1. alpha-Al2O3 [R-3c], Fe dopant on an Al site, charge -1, spin 2, about C1 symmetry, nucleus: Fe with 6 O at 1.95 to 2.16 Å, part of the defect and with the most spin: DFT-HSE06 (remark: transition-metal guests' couplings missed their lab check; the orbital term is left out, and may be large) smallest-magnitude eigenvalue of the iron-57 hyperfine A-tensor -8.74 MHz, principal value of A(⁵⁷Fe) with the middle absolute value -25.4 MHz, ⁵⁷Fe HFC tensor eigenvalue of greatest magnitude -27.0 MHz, core contribution to A_iso(⁵⁷Fe) -30.7 MHz
2. monoclinic HfO2, Fe dopant on a Hf site, charge +2, spin 3, about C1 symmetry, nucleus: Fe with 6 O at 1.80 to 2.21 Å, part of the defect and with the most spin: DFT-HSE06 (remark: transition-metal guests' couplings missed their lab check; a lower, rearranged state exists; the orbital term is left out, and may be large) smallest-magnitude eigenvalue of the iron-57 hyperfine A-tensor -4.74 MHz, principal value of A(⁵⁷Fe) with the middle absolute value -11.2 MHz, ⁵⁷Fe HFC tensor eigenvalue of greatest magnitude -11.4 MHz, core contribution to A_iso(⁵⁷Fe) -20.8 MHz